Relaxed structures from a DFT study of these cases:
- a 2-atom Pd cluster on Al(111)
- a single Pd adatom on Al(111)
- a 3-atom Pd cluster on Al(111)
- a 4-atom Pd cluster on Al(111)
- a 5-atom Pd cluster on Al(111)
- a 6-atom Pd cluster on Al(111)

They can include metastable forms and reference structures, such as a clean host or a free molecule. Learned potentials proposed many of the starting structures, and made any amorphous part.

A slab (Al64Pd5), relaxed in PBEsol with the first 32 atoms held:
69
Lattice="11.3542 0 0 5.6771 9.833 0 0 0 25.558" pbc="T T F"
Al 1.419 0.819 2.012
Al 4.258 0.819 2.012
Al 7.096 0.819 2.012
Al 9.935 0.819 2.012
Al 2.838 3.277 2.012
Al 5.677 3.277 2.012
Al 8.516 3.277 2.012
Al 11.354 3.277 2.012
Al 4.258 5.735 2.012
Al 7.096 5.735 2.012
Al 9.935 5.735 2.012
Al 12.773 5.735 2.012
Al 5.677 8.194 2.012
Al 8.516 8.194 2.012
Al 11.354 8.194 2.012
Al 14.193 8.194 2.012
Al 2.838 1.639 4.33
Al 5.677 1.639 4.33
Al 8.516 1.639 4.33
Al 11.354 1.639 4.33
Al 4.258 4.097 4.33
Al 7.096 4.097 4.33
Al 9.935 4.097 4.33
Al 12.773 4.097 4.33
Al 5.677 6.556 4.33
Al 8.516 6.556 4.33
Al 11.354 6.556 4.33
Al 14.193 6.556 4.33
Al 7.096 9.014 4.33
Al 9.935 9.014 4.33
Al 12.773 9.014 4.33
Al 15.613 9.014 4.33
Al 2.845 0 6.65
Al 5.679 0.001 6.604
Al 8.517 0 6.607
Al 4.284 2.445 6.646
Al 12.751 2.442 6.629
Al 7.097 2.46 6.607
Al 9.921 2.45 6.592
Al 2.858 4.928 6.621
Al 5.692 4.911 6.631
Al 8.509 4.924 6.587
Al 11.328 4.906 6.63
Al 7.117 7.387 6.594
Al 12.775 7.404 6.646
Al 15.614 7.391 6.631
Al 5.679 9.823 6.587
Al 9.937 7.381 6.65
Al 2.824 3.268 8.833
Al 12.759 5.727 8.833
Al 7.124 0.835 8.916
Al 9.923 0.816 8.893
Al 8.508 3.27 8.893
Al 4.387 5.809 8.949
Al 7.117 5.77 8.913
Al 5.714 8.195 8.914
Al 1.323 0.757 8.957
Al 4.348 0.803 8.988
Al 11.24 3.212 8.987
Al 5.785 3.258 9.007
Al 9.834 5.686 8.959
Al 8.553 8.218 9.023
Al 11.383 8.28 8.988
Al 14.229 8.297 9.008
Pd 2.793 1.635 10.622
Pd 4.209 4.077 10.645
Pd 11.332 6.518 10.623
Pd 14.154 6.521 10.645
Pd 12.74 4.077 10.673

A slab (Al64Pd5), relaxed in RPBE with the first 32 atoms held:
69
Lattice="11.4993 0 0 5.7497 9.9587 0 0 0 25.8846" pbc="T T F"
Al 1.437 0.83 2.038
Al 4.313 0.83 2.038
Al 7.187 0.83 2.038
Al 10.062 0.83 2.038
Al 2.875 3.319 2.038
Al 5.75 3.319 2.038
Al 8.624 3.319 2.038
Al 11.499 3.319 2.038
Al 4.313 5.809 2.038
Al 7.187 5.809 2.038
Al 10.062 5.809 2.038
Al 12.936 5.809 2.038
Al 5.75 8.298 2.038
Al 8.625 8.298 2.038
Al 11.499 8.298 2.038
Al 14.374 8.298 2.038
Al 2.875 1.66 4.385
Al 5.75 1.66 4.385
Al 8.625 1.66 4.385
Al 11.499 1.66 4.385
Al 4.313 4.15 4.385
Al 7.187 4.15 4.385
Al 10.062 4.15 4.385
Al 12.936 4.15 4.385
Al 5.75 6.639 4.385
Al 8.625 6.639 4.385
Al 11.499 6.639 4.385
Al 14.374 6.639 4.385
Al 7.187 9.129 4.385
Al 10.062 9.129 4.385
Al 12.936 9.129 4.385
Al 15.812 9.129 4.385
Al 8.615 -0.001 6.702
Al 4.342 2.493 6.694
Al 7.186 2.483 6.742
Al 10.059 2.486 6.689
Al 12.907 2.473 6.667
Al 5.743 4.986 6.738
Al 8.638 4.991 6.654
Al 11.513 4.984 6.713
Al 14.368 5.016 6.705
Al 7.187 7.479 6.695
Al 10.069 7.479 6.704
Al 12.939 7.46 6.671
Al 15.807 7.467 6.699
Al 8.597 9.944 6.672
Al 11.537 9.934 6.7
Al 17.227 9.949 6.709
Al 4.344 0.778 8.883
Al 2.889 3.323 8.863
Al 9.994 0.807 9.036
Al 8.622 3.355 9.005
Al 7.219 5.824 9.005
Al 10.07 5.823 9.025
Al 5.704 8.287 9.041
Al 14.34 8.278 9.035
Al 1.292 0.795 9.082
Al 11.362 3.364 9.083
Al 12.946 5.794 9.114
Al 8.607 8.2 9.109
Al 11.53 8.258 9.056
Al 7.25 0.791 9.191
Al 5.856 3.4 9.178
Al 4.33 5.909 9.157
Pd 2.958 0.088 10.74
Pd 1.527 2.64 10.73
Pd 5.554 1.575 10.811
Pd 4.103 4.092 10.8
Pd 3.494 2.07 12.562

A slab (Al64Pd5), relaxed in PBEsol with the first 32 atoms held:
69
Lattice="11.3542 0 0 5.6771 9.833 0 0 0 25.558" pbc="T T F"
Al 1.419 0.819 2.012
Al 4.258 0.819 2.012
Al 7.096 0.819 2.012
Al 9.935 0.819 2.012
Al 2.838 3.277 2.012
Al 5.677 3.277 2.012
Al 8.516 3.277 2.012
Al 11.354 3.277 2.012
Al 4.258 5.735 2.012
Al 7.096 5.735 2.012
Al 9.935 5.735 2.012
Al 12.773 5.735 2.012
Al 5.677 8.194 2.012
Al 8.516 8.194 2.012
Al 11.354 8.194 2.012
Al 14.193 8.194 2.012
Al 2.838 1.639 4.33
Al 5.677 1.639 4.33
Al 8.516 1.639 4.33
Al 11.354 1.639 4.33
Al 4.258 4.097 4.33
Al 7.096 4.097 4.33
Al 9.935 4.097 4.33
Al 12.773 4.097 4.33
Al 5.677 6.556 4.33
Al 8.516 6.556 4.33
Al 11.354 6.556 4.33
Al 14.193 6.556 4.33
Al 7.096 9.014 4.33
Al 9.935 9.014 4.33
Al 12.773 9.014 4.33
Al 15.613 9.014 4.33
Al 12.736 2.44 6.571
Al 4.291 2.461 6.58
Al 9.929 2.457 6.621
Al 8.53 4.93 6.588
Al 14.184 4.963 6.614
Al 7.096 7.385 6.629
Al 9.943 7.384 6.641
Al 12.775 7.365 6.614
Al 15.607 7.376 6.632
Al 8.483 9.814 6.578
Al 11.399 9.8 6.61
Al 14.184 9.831 6.637
Al 17.003 9.821 6.635
Al 7.101 2.453 6.666
Al 5.676 4.928 6.658
Al 11.367 4.924 6.65
Al 4.29 0.772 8.72
Al 2.859 3.273 8.697
Al 9.867 0.799 8.949
Al 8.515 3.314 8.922
Al 7.131 5.756 8.921
Al 9.947 5.752 8.944
Al 14.158 8.174 8.95
Al 1.274 0.79 8.951
Al 11.221 3.317 8.984
Al 5.782 3.363 9.046
Al 4.28 5.831 9.049
Al 8.5 8.11 9.017
Al 5.635 8.188 8.954
Al 11.382 8.161 8.987
Al 7.149 0.788 9.097
Al 12.796 5.701 9.056
Pd 2.943 0.144 10.567
Pd 5.424 1.569 10.635
Pd 1.556 2.613 10.555
Pd 4.022 4.003 10.62
Pd 3.444 2.056 12.35

A slab (Al64Pd6), relaxed in r2SCAN+rVV10 with the first 32 atoms held:
70
Lattice="11.284 0 0 5.642 9.7722 0 0 0 25.4" pbc="T T F"
Al 1.41 0.814 2
Al 4.232 0.814 2
Al 7.052 0.814 2
Al 9.874 0.814 2
Al 2.821 3.257 2
Al 5.642 3.257 2
Al 8.463 3.257 2
Al 11.284 3.257 2
Al 4.232 5.7 2
Al 7.052 5.7 2
Al 9.874 5.7 2
Al 12.694 5.7 2
Al 5.642 8.143 2
Al 8.463 8.143 2
Al 11.284 8.143 2
Al 14.105 8.143 2
Al 2.821 1.629 4.303
Al 5.642 1.629 4.303
Al 8.463 1.629 4.303
Al 11.284 1.629 4.303
Al 4.232 4.072 4.303
Al 7.052 4.072 4.303
Al 9.874 4.072 4.303
Al 12.694 4.072 4.303
Al 5.642 6.515 4.303
Al 8.463 6.515 4.303
Al 11.284 6.515 4.303
Al 14.105 6.515 4.303
Al 7.052 8.958 4.303
Al 9.874 8.958 4.303
Al 12.694 8.958 4.303
Al 15.516 8.958 4.303
Al 2.819 0.016 6.598
Al 5.645 0.002 6.555
Al 8.466 0.002 6.555
Al 11.289 0.017 6.597
Al 1.413 2.445 6.595
Al 4.219 2.44 6.598
Al 7.055 2.437 6.577
Al 9.89 2.44 6.597
Al 5.628 4.878 6.624
Al 8.481 4.878 6.623
Al 11.297 4.877 6.598
Al 14.096 4.877 6.598
Al 7.055 7.349 6.623
Al 9.883 7.335 6.578
Al 12.697 7.331 6.555
Al 15.511 7.335 6.577
Al 4.254 0.806 8.888
Al 7.056 0.771 8.868
Al 9.859 0.806 8.888
Al 1.414 0.872 8.927
Al 5.648 3.133 8.903
Al 8.465 3.132 8.904
Al 2.777 3.232 8.927
Al 11.335 3.232 8.928
Al 7.056 5.703 8.855
Al 12.698 5.724 8.888
Al 4.126 5.768 8.903
Al 9.987 5.769 8.903
Al 5.534 8.207 8.902
Al 8.579 8.208 8.902
Al 11.327 8.169 8.869
Al 14.069 8.168 8.868
Pd 4.259 4.088 10.622
Pd 9.853 4.089 10.622
Pd 7.056 8.933 10.621
Pd 7.056 4.069 10.681
Pd 5.64 6.52 10.681
Pd 8.471 6.52 10.681

A slab (Al64Pd6), relaxed in r2SCAN+rVV10 with the first 32 atoms held:
70
Lattice="11.284 0 0 5.642 9.7722 0 0 0 25.4" pbc="T T F"
Al 1.41 0.814 2
Al 4.232 0.814 2
Al 7.052 0.814 2
Al 9.874 0.814 2
Al 2.821 3.257 2
Al 5.642 3.257 2
Al 8.463 3.257 2
Al 11.284 3.257 2
Al 4.232 5.7 2
Al 7.052 5.7 2
Al 9.874 5.7 2
Al 12.694 5.7 2
Al 5.642 8.143 2
Al 8.463 8.143 2
Al 11.284 8.143 2
Al 14.105 8.143 2
Al 2.821 1.629 4.303
Al 5.642 1.629 4.303
Al 8.463 1.629 4.303
Al 11.284 1.629 4.303
Al 4.232 4.072 4.303
Al 7.052 4.072 4.303
Al 9.874 4.072 4.303
Al 12.694 4.072 4.303
Al 5.642 6.515 4.303
Al 8.463 6.515 4.303
Al 11.284 6.515 4.303
Al 14.105 6.515 4.303
Al 7.052 8.958 4.303
Al 9.874 8.958 4.303
Al 12.694 8.958 4.303
Al 15.516 8.958 4.303
Al 5.653 0 6.573
Al 8.47 0.007 6.585
Al 4.253 2.434 6.611
Al 7.054 2.444 6.572
Al 9.86 2.43 6.596
Al 12.682 2.43 6.613
Al 2.835 4.901 6.592
Al 5.653 4.886 6.599
Al 8.449 4.89 6.555
Al 11.263 4.888 6.585
Al 7.066 7.336 6.569
Al 9.876 7.334 6.605
Al 15.522 7.35 6.594
Al 12.697 7.359 6.61
Al 5.643 9.767 6.599
Al 8.482 9.762 6.595
Al 2.816 3.264 8.828
Al 12.673 5.703 8.813
Al 1.447 0.698 8.891
Al 4.319 0.774 8.927
Al 7.064 0.83 8.874
Al 9.81 0.802 8.932
Al 5.727 3.22 8.943
Al 8.437 3.254 8.866
Al 11.172 3.306 8.909
Al 7.043 5.721 8.889
Al 9.746 5.66 8.888
Al 4.327 5.789 8.892
Al 8.5 8.116 8.949
Al 5.676 8.152 8.911
Al 11.307 8.214 8.928
Al 14.129 8.227 8.927
Pd 2.864 1.644 10.638
Pd 11.329 1.611 10.616
Pd 4.24 4.095 10.624
Pd 11.206 6.482 10.593
Pd 14.057 6.516 10.628
Pd 12.673 4.067 10.711

A slab (Al64Pd6), relaxed in r2SCAN+rVV10 with the first 32 atoms held:
70
Lattice="11.284 0 0 5.642 9.7722 0 0 0 25.4" pbc="T T F"
Al 1.41 0.814 2
Al 4.232 0.814 2
Al 7.052 0.814 2
Al 9.874 0.814 2
Al 2.821 3.257 2
Al 5.642 3.257 2
Al 8.463 3.257 2
Al 11.284 3.257 2
Al 4.232 5.7 2
Al 7.052 5.7 2
Al 9.874 5.7 2
Al 12.694 5.7 2
Al 5.642 8.143 2
Al 8.463 8.143 2
Al 11.284 8.143 2
Al 14.105 8.143 2
Al 2.821 1.629 4.303
Al 5.642 1.629 4.303
Al 8.463 1.629 4.303
Al 11.284 1.629 4.303
Al 4.232 4.072 4.303
Al 7.052 4.072 4.303
Al 9.874 4.072 4.303
Al 12.694 4.072 4.303
Al 5.642 6.515 4.303
Al 8.463 6.515 4.303
Al 11.284 6.515 4.303
Al 14.105 6.515 4.303
Al 7.052 8.958 4.303
Al 9.874 8.958 4.303
Al 12.694 8.958 4.303
Al 15.516 8.958 4.303
Al 5.654 4.858 6.524
Al 7.082 7.334 6.52
Al 2.817 0.01 6.609
Al 5.628 0.006 6.57
Al 8.464 0.006 6.63
Al 11.292 0.051 6.583
Al 1.416 2.442 6.586
Al 4.221 2.442 6.609
Al 7.057 2.445 6.61
Al 9.886 2.447 6.625
Al 8.499 4.865 6.604
Al 11.289 4.876 6.628
Al 14.067 4.856 6.586
Al 9.875 7.323 6.613
Al 12.692 7.325 6.634
Al 15.493 7.345 6.562
Al 4.221 5.669 8.689
Al 5.672 8.181 8.687
Al 7.045 5.717 8.761
Al 4.251 0.816 8.906
Al 7.043 0.801 8.897
Al 5.645 3.137 8.947
Al 11.346 3.235 8.94
Al 8.583 8.218 8.946
Al 11.303 8.178 8.9
Al 1.43 0.825 8.965
Al 9.898 0.873 9.013
Al 2.828 3.25 8.966
Al 8.503 3.176 8.952
Al 9.979 5.727 8.956
Al 12.671 5.67 9.022
Al 14.041 8.194 9.014
Pd 5.534 4.938 10.553
Pd 8.396 4.938 10.578
Pd 14.361 6.385 10.629
Pd 6.966 7.419 10.551
Pd 15.772 8.829 10.625
Pd 5.08 6.857 12.359

A slab (Al64Pd6), relaxed in r2SCAN+rVV10 with the first 32 atoms held:
70
Lattice="11.284 0 0 5.642 9.7722 0 0 0 25.4" pbc="T T F"
Al 1.41 0.814 2
Al 4.232 0.814 2
Al 7.052 0.814 2
Al 9.874 0.814 2
Al 2.821 3.257 2
Al 5.642 3.257 2
Al 8.463 3.257 2
Al 11.284 3.257 2
Al 4.232 5.7 2
Al 7.052 5.7 2
Al 9.874 5.7 2
Al 12.694 5.7 2
Al 5.642 8.143 2
Al 8.463 8.143 2
Al 11.284 8.143 2
Al 14.105 8.143 2
Al 2.821 1.629 4.303
Al 5.642 1.629 4.303
Al 8.463 1.629 4.303
Al 11.284 1.629 4.303
Al 4.232 4.072 4.303
Al 7.052 4.072 4.303
Al 9.874 4.072 4.303
Al 12.694 4.072 4.303
Al 5.642 6.515 4.303
Al 8.463 6.515 4.303
Al 11.284 6.515 4.303
Al 14.105 6.515 4.303
Al 7.052 8.958 4.303
Al 9.874 8.958 4.303
Al 12.694 8.958 4.303
Al 15.516 8.958 4.303
Al 4.228 2.439 6.53
Al 7.08 2.435 6.619
Al 9.874 2.444 6.606
Al 12.658 2.423 6.554
Al 5.648 4.916 6.616
Al 8.471 4.892 6.616
Al 11.288 4.895 6.616
Al 14.093 4.934 6.569
Al 7.054 7.333 6.607
Al 9.882 7.33 6.613
Al 12.693 7.326 6.579
Al 15.512 7.341 6.59
Al 11.321 9.738 6.569
Al 8.428 9.752 6.555
Al 14.111 9.766 6.591
Al 16.913 9.767 6.617
Al 4.264 0.771 8.685
Al 2.805 3.297 8.679
Al 5.606 3.24 8.806
Al 1.317 0.771 8.942
Al 9.839 0.784 8.909
Al 9.891 5.713 8.936
Al 5.599 8.139 8.909
Al 14.089 8.135 8.894
Al 7.124 0.759 8.979
Al 8.517 3.244 8.964
Al 11.209 3.299 8.955
Al 12.702 5.713 8.964
Al 4.225 5.796 8.969
Al 7.069 5.765 8.96
Al 8.465 8.069 8.961
Al 11.307 8.13 8.951
Pd 3.005 0.113 10.57
Pd 5.483 1.537 10.597
Pd 1.59 2.575 10.568
Pd 4.061 3.998 10.593
Pd 6.944 4.021 10.619
Pd 3.528 2.051 12.354

A slab (Al64Pd6), relaxed in r2SCAN+rVV10 with the first 32 atoms held:
70
Lattice="11.284 0 0 5.642 9.7722 0 0 0 25.4" pbc="T T F"
Al 1.41 0.814 2
Al 4.232 0.814 2
Al 7.052 0.814 2
Al 9.874 0.814 2
Al 2.821 3.257 2
Al 5.642 3.257 2
Al 8.463 3.257 2
Al 11.284 3.257 2
Al 4.232 5.7 2
Al 7.052 5.7 2
Al 9.874 5.7 2
Al 12.694 5.7 2
Al 5.642 8.143 2
Al 8.463 8.143 2
Al 11.284 8.143 2
Al 14.105 8.143 2
Al 2.821 1.629 4.303
Al 5.642 1.629 4.303
Al 8.463 1.629 4.303
Al 11.284 1.629 4.303
Al 4.232 4.072 4.303
Al 7.052 4.072 4.303
Al 9.874 4.072 4.303
Al 12.694 4.072 4.303
Al 5.642 6.515 4.303
Al 8.463 6.515 4.303
Al 11.284 6.515 4.303
Al 14.105 6.515 4.303
Al 7.052 8.958 4.303
Al 9.874 8.958 4.303
Al 12.694 8.958 4.303
Al 15.516 8.958 4.303
Al 4.209 2.392 6.55
Al 9.854 7.346 6.544
Al 14.14 9.729 6.492
Al 12.638 2.415 6.562
Al 7.007 2.472 6.557
Al 9.847 2.46 6.62
Al 14.073 4.844 6.566
Al 5.621 4.886 6.605
Al 11.253 4.929 6.57
Al 8.4 4.961 6.581
Al 4.263 7.27 6.568
Al 12.718 7.3 6.562
Al 5.649 9.764 6.588
Al 8.485 9.757 6.57
Al 11.309 9.741 6.765
Al 7.052 7.386 7.15
Al 7.567 1.035 8.708
Al 2.586 3.171 8.842
Al 15.345 8.82 8.766
Al 8.484 3.449 8.853
Al 11.096 3.564 8.904
Al 4.154 5.335 8.893
Al 12.652 5.664 8.877
Al 9.633 6.053 8.945
Al 1.413 0.181 8.98
Al 5.399 2.798 9.003
Al 9.654 8.856 8.993
Al 6.798 5.321 9.096
Al 12.246 8.249 9.145
Pd 7.597 7.555 9.678
Pd 3.579 1.275 10.029
Pd 14.28 7.03 10.164
Pd 12.221 2.1 10.412
Al 9.762 1.722 10.486
Al 5.773 0.545 10.722
Al 5.402 6.906 10.748
Pd 16.668 9.331 10.693
Pd 13.782 9.64 10.709

A slab (Al64Pd6), relaxed in RPBE with the first 32 atoms held:
70
Lattice="11.4993 0 0 5.7497 9.9587 0 0 0 25.8846" pbc="T T F"
Al 1.437 0.83 2.038
Al 4.313 0.83 2.038
Al 7.187 0.83 2.038
Al 10.062 0.83 2.038
Al 2.875 3.319 2.038
Al 5.75 3.319 2.038
Al 8.624 3.319 2.038
Al 11.499 3.319 2.038
Al 4.313 5.809 2.038
Al 7.187 5.809 2.038
Al 10.062 5.809 2.038
Al 12.936 5.809 2.038
Al 5.75 8.298 2.038
Al 8.625 8.298 2.038
Al 11.499 8.298 2.038
Al 14.374 8.298 2.038
Al 2.875 1.66 4.385
Al 5.75 1.66 4.385
Al 8.625 1.66 4.385
Al 11.499 1.66 4.385
Al 4.313 4.15 4.385
Al 7.187 4.15 4.385
Al 10.062 4.15 4.385
Al 12.936 4.15 4.385
Al 5.75 6.639 4.385
Al 8.625 6.639 4.385
Al 11.499 6.639 4.385
Al 14.374 6.639 4.385
Al 7.187 9.129 4.385
Al 10.062 9.129 4.385
Al 12.936 9.129 4.385
Al 15.812 9.129 4.385
Al 5.745 0.002 6.638
Al 8.627 0.002 6.638
Al 12.936 7.464 6.638
Al 0.009 0.007 6.706
Al 2.864 0.007 6.705
Al 1.437 2.49 6.696
Al 4.299 2.494 6.705
Al 7.186 2.497 6.691
Al 10.073 2.494 6.706
Al 2.872 4.966 6.706
Al 11.5 4.966 6.706
Al 4.318 7.465 6.691
Al 10.054 7.465 6.691
Al 5.737 4.972 6.765
Al 8.636 4.973 6.765
Al 7.186 7.482 6.765
Al 4.338 0.814 8.998
Al 7.186 0.778 8.98
Al 10.034 0.814 8.998
Al 12.936 5.84 8.998
Al 11.543 8.325 8.979
Al 14.328 8.325 8.978
Al 1.436 0.887 9.075
Al 5.748 3.175 9.087
Al 8.623 3.175 9.087
Al 2.824 3.29 9.075
Al 11.548 3.29 9.077
Al 7.186 5.809 9.053
Al 4.186 5.88 9.088
Al 10.186 5.88 9.088
Al 5.624 8.371 9.087
Al 8.748 8.371 9.088
Pd 4.313 4.149 10.819
Pd 10.057 4.149 10.819
Pd 7.186 9.127 10.819
Pd 7.185 4.126 10.884
Pd 5.728 6.65 10.885
Pd 8.643 6.65 10.885

A slab (Al64Pd6), relaxed in PBEsol with the first 32 atoms held:
70
Lattice="11.3542 0 0 5.6771 9.833 0 0 0 25.558" pbc="T T F"
Al 1.419 0.819 2.012
Al 4.258 0.819 2.012
Al 7.096 0.819 2.012
Al 9.935 0.819 2.012
Al 2.838 3.277 2.012
Al 5.677 3.277 2.012
Al 8.516 3.277 2.012
Al 11.354 3.277 2.012
Al 4.258 5.735 2.012
Al 7.096 5.735 2.012
Al 9.935 5.735 2.012
Al 12.773 5.735 2.012
Al 5.677 8.194 2.012
Al 8.516 8.194 2.012
Al 11.354 8.194 2.012
Al 14.193 8.194 2.012
Al 2.838 1.639 4.33
Al 5.677 1.639 4.33
Al 8.516 1.639 4.33
Al 11.354 1.639 4.33
Al 4.258 4.097 4.33
Al 7.096 4.097 4.33
Al 9.935 4.097 4.33
Al 12.773 4.097 4.33
Al 5.677 6.556 4.33
Al 8.516 6.556 4.33
Al 11.354 6.556 4.33
Al 14.193 6.556 4.33
Al 7.096 9.014 4.33
Al 9.935 9.014 4.33
Al 12.773 9.014 4.33
Al 15.613 9.014 4.33
Al 2.833 0.018 6.631
Al 5.676 0.002 6.579
Al 8.518 0.002 6.579
Al 11.36 0.018 6.631
Al 1.42 2.459 6.638
Al 4.241 2.455 6.631
Al 7.097 2.452 6.604
Al 9.953 2.455 6.631
Al 11.367 4.904 6.631
Al 14.181 4.904 6.631
Al 9.942 7.379 6.604
Al 12.774 7.373 6.58
Al 15.607 7.379 6.604
Al 5.658 4.906 6.652
Al 8.536 4.906 6.652
Al 7.097 7.398 6.652
Al 4.277 0.81 8.932
Al 7.097 0.771 8.903
Al 9.918 0.81 8.932
Al 5.685 3.14 8.941
Al 8.509 3.14 8.942
Al 7.097 5.737 8.872
Al 4.142 5.812 8.941
Al 10.053 5.813 8.942
Al 12.774 5.757 8.933
Al 11.398 8.22 8.903
Al 14.151 8.219 8.903
Al 5.554 8.258 8.942
Al 8.64 8.259 8.942
Al 1.42 0.874 8.994
Al 2.793 3.252 8.993
Al 11.401 3.251 8.993
Pd 4.317 4.132 10.645
Pd 9.877 4.132 10.645
Pd 7.097 8.945 10.646
Pd 7.097 4.114 10.696
Pd 5.692 6.548 10.696
Pd 8.502 6.548 10.696

A slab (Al64Pd6), relaxed in RPBE with the first 32 atoms held:
70
Lattice="11.4993 0 0 5.7497 9.9587 0 0 0 25.8846" pbc="T T F"
Al 1.437 0.83 2.038
Al 4.313 0.83 2.038
Al 7.187 0.83 2.038
Al 10.062 0.83 2.038
Al 2.875 3.319 2.038
Al 5.75 3.319 2.038
Al 8.624 3.319 2.038
Al 11.499 3.319 2.038
Al 4.313 5.809 2.038
Al 7.187 5.809 2.038
Al 10.062 5.809 2.038
Al 12.936 5.809 2.038
Al 5.75 8.298 2.038
Al 8.625 8.298 2.038
Al 11.499 8.298 2.038
Al 14.374 8.298 2.038
Al 2.875 1.66 4.385
Al 5.75 1.66 4.385
Al 8.625 1.66 4.385
Al 11.499 1.66 4.385
Al 4.313 4.15 4.385
Al 7.187 4.15 4.385
Al 10.062 4.15 4.385
Al 12.936 4.15 4.385
Al 5.75 6.639 4.385
Al 8.625 6.639 4.385
Al 11.499 6.639 4.385
Al 14.374 6.639 4.385
Al 7.187 9.129 4.385
Al 10.062 9.129 4.385
Al 12.936 9.129 4.385
Al 15.812 9.129 4.385
Al 5.763 4.954 6.643
Al 7.216 7.471 6.643
Al 2.87 0.007 6.701
Al 5.739 0.006 6.659
Al 8.632 0.005 6.74
Al 11.504 0.046 6.699
Al 1.443 2.486 6.672
Al 4.304 2.491 6.7
Al 7.192 2.498 6.711
Al 10.072 2.491 6.726
Al 8.659 4.96 6.726
Al 11.503 4.97 6.727
Al 14.336 4.953 6.699
Al 10.057 7.461 6.711
Al 12.937 7.461 6.74
Al 15.784 7.485 6.686
Al 4.291 5.777 8.854
Al 7.183 5.812 8.945
Al 5.766 8.331 8.854
Al 4.318 0.826 9.02
Al 7.159 0.812 9.017
Al 11.502 8.332 9.017
Al 1.448 0.845 9.08
Al 5.736 3.181 9.097
Al 8.652 3.213 9.095
Al 2.866 3.301 9.077
Al 11.551 3.289 9.066
Al 10.169 5.838 9.095
Al 8.739 8.379 9.096
Al 10.076 0.886 9.172
Al 12.896 5.768 9.173
Al 14.281 8.354 9.178
Pd 5.632 5.01 10.737
Pd 7.102 7.557 10.737
Pd 8.607 4.99 10.761
Pd 14.594 6.508 10.812
Pd 16.036 9.006 10.812
Pd 5.151 6.986 12.583

A slab (Al64Pd6), relaxed in PBEsol with the first 32 atoms held:
70
Lattice="11.3542 0 0 5.6771 9.833 0 0 0 25.558" pbc="T T F"
Al 1.419 0.819 2.012
Al 4.258 0.819 2.012
Al 7.096 0.819 2.012
Al 9.935 0.819 2.012
Al 2.838 3.277 2.012
Al 5.677 3.277 2.012
Al 8.516 3.277 2.012
Al 11.354 3.277 2.012
Al 4.258 5.735 2.012
Al 7.096 5.735 2.012
Al 9.935 5.735 2.012
Al 12.773 5.735 2.012
Al 5.677 8.194 2.012
Al 8.516 8.194 2.012
Al 11.354 8.194 2.012
Al 14.193 8.194 2.012
Al 2.838 1.639 4.33
Al 5.677 1.639 4.33
Al 8.516 1.639 4.33
Al 11.354 1.639 4.33
Al 4.258 4.097 4.33
Al 7.096 4.097 4.33
Al 9.935 4.097 4.33
Al 12.773 4.097 4.33
Al 5.677 6.556 4.33
Al 8.516 6.556 4.33
Al 11.354 6.556 4.33
Al 14.193 6.556 4.33
Al 7.096 9.014 4.33
Al 9.935 9.014 4.33
Al 12.773 9.014 4.33
Al 15.613 9.014 4.33
Al 5.687 4.881 6.542
Al 7.132 7.383 6.541
Al 2.834 0.009 6.64
Al 5.666 0.007 6.593
Al 11.36 0.058 6.614
Al 1.427 2.454 6.617
Al 4.247 2.457 6.639
Al 7.102 2.463 6.646
Al 8.557 4.892 6.636
Al 14.146 4.883 6.614
Al 9.934 7.367 6.647
Al 15.58 7.393 6.581
Al 8.519 0.008 6.665
Al 9.946 2.46 6.664
Al 11.359 4.907 6.664
Al 12.769 7.368 6.666
Al 4.241 5.703 8.7
Al 5.697 8.224 8.698
Al 7.074 5.751 8.769
Al 4.264 0.817 8.94
Al 7.076 0.801 8.933
Al 11.364 8.225 8.934
Al 1.424 0.819 9.022
Al 5.674 3.142 9.004
Al 8.549 3.184 9.012
Al 11.41 3.247 8.985
Al 2.84 3.272 9.019
Al 10.037 5.758 9.013
Al 8.636 8.266 9.003
Al 9.948 0.871 9.084
Al 12.739 5.702 9.087
Al 14.108 8.246 9.059
Pd 5.562 4.985 10.56
Pd 8.404 4.984 10.589
Pd 14.472 6.424 10.644
Pd 6.983 7.446 10.559
Pd 15.871 8.846 10.642
Pd 5.11 6.888 12.363
